Simulation summary

With optB88-vdW//rev-vdW-DF2, we obtain for CoOCp adsorbed on Co(0001) (remark: the same calculation in rev-vdW-DF2 missed its lab check) a formation energy (against Co(s), CH4(g), H2O(g) and H2(g)) of 4.68 eV.
With ωB97M-V/SMD//B3LYP-D4, we obtain for the oxidation of the In–As bond in the InAs cluster model InCl2(H2O)-AsH2 by H2O2 in aqueous solution (explicit solvation by 3 extra waters, 1 molar etchant, oxidation in more than one elementary step) (remark: this method missed its lab check; B3LYP-D4 and ωB97M-V disagree, so the saddle may be misplaced; probably too high, as this functional overestimates saddles with a long O-O bond; the metal has fewer neighbors than in many solids, so may react far more easily than its film; the metal may hold too few waters; ωB97M-V's barriers on metals are below measured ones) a Gibbs energy barrier at 25 °C (largest rise from the reactants or any minimum reached first) of 116.6 kJ/mol and a log10 of the Eyring rate per bond in s⁻¹ (25 °C, 1 mol/L of etchant) of -7.6.
Calculations on a Zn atom (bonded to 5 O; to 4 O without the defect; 3.77 Å from the defect) at an O vacancy (charge +2; the missing O was bonded to 1 In, 1 Ga and 1 Zn; nearest metals In at 2.1 Å, Ga at 2.3 Å, Zn at 2.4 Å, In at 3.0 Å and In at 3.4 Å) in am-InGaZnO4 with HSE06 on r2SCAN geometries (remark: such values missed their lab check; a learned potential made the glass) yield a quadrupole coupling C_Q of ⁶⁷Zn of 33.3 MHz.
With PBE0-D3(BJ)//ωB97X-D3(BJ), we obtain for the electron-impact fragmentation of TiH4 gas into a rearranged TiH3⁺ cation and the atomic anion H⁻ (remark: not checked against measurements) a thermochemical threshold energy at 0 K of 8.65 eV.